DFT results

a coherent rutile TiO₂/HfO₂ multilayer with periodic (110) stacking (2 cation layers alternating with 2, unstressed P1̄ phase, parent rutile axes with a ≤ b, single-domain state at 0 K, strain held fixed) was studied in DFT (PBEsol) (remark: the same calculation in r2SCAN+rVV10 missed its lab check; undoped rutile TiO2 comes out much too soft), where its effective dielectric permittivity across the layers for a field swing of ±1 MV/cm equals 44.2, its induced polarization perpendicular to the layers at E = 1 MV/cm equals 3.83 μC cm⁻² and its stored energy density at an out-of-plane field of 1 MV/cm equals 1.91 J/cm³.
Within r²SCAN+rVV10, wurtzite AlN doped with 16.7% Gd on the cation sites ((0001) epitaxial film, biaxial strain of +2%, alloy modelled by one Al₄₀Gd₈N₄₈ SQS, spatially uniform P reversal passing through hexagonal BN-like layers) (remark: this method missed its lab check; real films switch at far lower fields) is found to have an intrinsic E_c from the steepest slope of the path (forward) of 27.4 MV/cm and a homogeneous-switching coercive field from the path's steepest slope, backward of 26.9 MV/cm.
the gas-phase reaction MgCl(NH2) → MgCl + NH2 was studied in a collision-limit estimate on ωB97M(2)//PBE0-D3(BJ) (remark: not checked against measurements), where its log10 of an upper bound on the high-pressure rate constant in s⁻¹ at 200 °C equals -20.1, its log10 of an upper bound on the high-pressure rate constant in s⁻¹ at 300 °C equals -13.6 and its log10 of an upper bound on the high-pressure rate constant in s⁻¹ at 400 °C equals -9.1.
Within ωB97X-D3(BJ), gaseous WH2F3⁺ (singlet, cation of: trifluorodihydridotungsten) is found to have a zero-point vibrational energy of 0.669 eV, a lowest normal-mode frequency (harmonic) of 171 cm⁻¹ and a highest ν_harm of 2180 cm⁻¹.
Within HSE06 on r²SCAN geometries, a Zn atom (with a share of the trapped electrons; neighbours O at 1.93 and 1.97 Å; nearest metal Ga at 2.34 Å; 1.66 Å from the defect) at an O vacancy (charge 0; the missing O was bonded to 2 Ga and 3 Zn; nearest metals Zn at 1.7 Å, Ga at 1.7 Å, Ga at 2.3 Å, Zn at 2.4 Å and Zn at 2.5 Å) in reduced-density amorphous InGaZnO₄ (ρ = 5.53 g cm⁻³) (remark: such values missed their lab check; a learned potential made the glass) is found to have a C_Q(⁶⁷Zn) of 48.3 MHz and a quadrupolar asymmetry parameter η_Q of 0.70.
Al on Zr's site in HfZrO4 in Pc (polar orthorhombic phase, Hf and Zr in alternate (001) planes, charge +1, spin 1, about C1 symmetry, nucleus: O with 1 Al at 1.95 Å, 1 Zr at 2.05 Å and 1 Hf at 2.19 Å, 2.4 Å from the atom with the most spin) was studied in r²SCAN on HSE06 geometries (remark: a lower, rearranged state exists), where its ¹⁷O quadrupole coupling constant equals -1.84 MHz and its Voronoi spin population of the atom equals 0.191 electrons.
Within HSE06-D3(BJ)//r²SCAN+rVV10, the reaction RuCpEt(CO)2 → Ru(C5H5)(CO)2* + Et* (RuCpEt(CO)2 = dicarbonyl(cyclopentadienyl)(ethyl)ruthenium) on hydroxylated ZrO₂(1̄11) in the monoclinic phase, with 4.5 bridging OH/nm² (1.33 nm² of surface per supercell) (remark: not checked against measurements) is found to have a final-state energy with products adsorbed, relative to reactants at infinite separation of 0.03 eV.
An inhibitor layer of butanethiol (bound by BuSH + NH2* → C4H9S* + NH3) on aminated monoclinic HfO₂(001) with 3.8 × 10¹⁴ cm⁻² bridging NH₂ and 3.8 × 10¹⁴ cm⁻² bridging OH (1.06 nm² of surface per supercell) was studied in r²SCAN+rVV10 (remark: this method missed its lab check on layers' densities and losses; the slab has a lower form), where its incremental reaction energy per molecule from 0 to 0.9 molecules per nm² equals -0.26 eV, its incremental reaction energy per molecule from 0.9 to 1.9 molecules per nm² equals -0.36 eV, its incremental reaction energy per molecule from 1.9 to 2.8 molecules per nm² equals -0.43 eV and its incremental reaction energy per molecule from 2.8 to 3.8 molecules per nm² equals -0.48 eV.
the formation of P(O)(OH)₂(OSiH(SiH₃)₂) and SiH₄ from H₃PO₄ and SiH(SiH₃)₃ in water (undissociated solutes at 1 mol L⁻¹ in pure water, no explicit solvent molecules) was studied in DLPNO-CCSD(T)/CBS//B3LYP-D4 plus ωB97M-V/SMD solvation (remark: checked against only a few measurements), where its Gibbs free energy of reaction at 25 °C equals -52.7 kJ mol⁻¹.
gas-phase dissociative attachment (e + Ge(SH)₂ → SH + Ge(SH)⁻) was studied in CCSD(T)//ωB97X-D3(BJ) (remark: not checked against measurements), where its thermochemical reaction threshold ΔE(0 K) equals 2.24 eV.
the Σ13(320)[001] symmetric tilt GB in fcc Al was studied in r²SCAN + Landauer transport (remark: this method missed its lab check), where its specific resistance equals 0.412 fΩ m², its mean probability of electron backscattering at the interface equals 36.4 % and its G/A (Landauer) equals 0.8825 ×10¹⁵ S/m².
Within ωB97M-V//r²SCAN+rVV10, the reaction O-H* + SiH2(NEt2)2 → O-SiH2(NEt2)* + HNEt2 (SiH2(NEt2)2 = bis(diethylamino)silane) on a-SiO₂ with an OH site density of 4.1 sites/nm² (1.45 nm² of surface per supercell) (remark: not checked against measurements; one patch of a glass that a learned potential made; the reference surface relaxed to a lower form; the slab has a lower form) is found to have a final-state energy with products adsorbed, relative to reactants at infinite separation of -1.48 eV, a reaction energy from the separated reactants to the separated products of -0.92 eV and an energy cost of desorbing the volatile by-product of 0.56 eV.
the Si-terminated fluorite CoSi2(111) / C11b WSi2(110) junction (layers bottom-up, 4:3 surface cells, max. strain 2.3%, close-packed directions parallel) was studied in PBEsol + Landauer transport (remark: the same calculation in r2SCAN missed its lab check on sharp joins of pure metals; an idealized interface; sensitive to the cell, as the crystal has few channels), where its specific resistance equals 12.1 fΩ m², its average reflection probability for electrons incident from the lower CoSi₂ equals 92.5 %, its R̄ for electrons incident from the upper WSi₂ equals 56.1 % and its G/A (Landauer) equals 0.06159 ×10¹⁵ S/m².
Within ωB97X-D3(BJ), gaseous InCl3(py)⁺ (doublet, cation of: trichloro(pyridine)indium) is found to have a Hirshfeld charge on In of 0.67 e, a lowest Cl Hirshfeld atomic charge of -0.15 e, a highest Hirshfeld charge on any Cl atom of 0.01 e, a Hirshfeld charge on the pyridine ligand of 0.47 e, a Hirshfeld N_α − N_β for the In atom of 0.01 and a minimum Hirshfeld spin population on any Cl atom of 0.00.
Within ωB97M-V/SMD//B3LYP-D4, the Si-N scission intermediate (SiCN model cluster: Si(CH₂SiH₃)(OH)₂-NHSiH₃, etchant: H₃PO₄, solvent: water) (3 further explicit waters, etchant at 1 mol/L, associative path; at this point: adduct) is found to have a Wiberg bond order between the central Si and the leaving N of 0.35, a q_IAO(central Si) of 1.76 e and an IAO atomic charge on the departing N atom of -0.94 e.
The reaction Si-O + H2O → Si-OH + H-O of one molecule with one Si-O bond in amorphous phase of MgSiO₃ (one site chosen for a low-lying TS, bond length 1.6 Å, attacked Si neighbors: 4 O, leaving O neighbors: 1 Si + 3 Mg, angles to the bond: 116°, 118°, 139°) was studied in PBE0-D3(BJ) on r²SCAN+rVV10 geometries (remark: barely checked against measurements; a learned potential made the glass; other bonds change too; probably about 0.2 eV too low, to judge by coupled cluster on molecules; the search is unsure in glasses with a metal; includes the molecule's move from another atom, where it may react more easily; the attacked bond doesn't fully break), where its reaction barrier measured from the molecule's most stable state beside the bond equals 1.24 eV.